N2 O3 Zr3 (space group Cm, #8), vacant O site (Va$_\text{O}$), site 2a at 0.9 0 0.55 by r2SCAN with HSE06 band edges (remark: further charges may be stable) -> (2+/+) defect level above the top of the valence band 2.19 eV, (2+/+) defect level below the bottom of the conduction band 1.69 eV, (+/0) defect level above the top of the valence band 2.90 eV, (+/0) defect level below the bottom of the conduction band 0.98 eV
ordered In$_{0.75}$Ga$_{0.25}$N (space group Cm, #8), vacant In site (Va$_\text{In}$), site 2a at 0 0 0 by r2SCAN with HSE06 band edges (remark: further charges may be stable) -> (3+/2+) defect level above the top of the valence band 0.70 eV, (3+/2+) defect level below the bottom of the conduction band 0.31 eV, (2+/+) defect level above the top of the valence band 0.89 eV, (2+/+) defect level below the bottom of the conduction band 0.12 eV, (+/0) defect level above the top of the valence band 1.00 eV, (+/0) defect level below the bottom of the conduction band 0.01 eV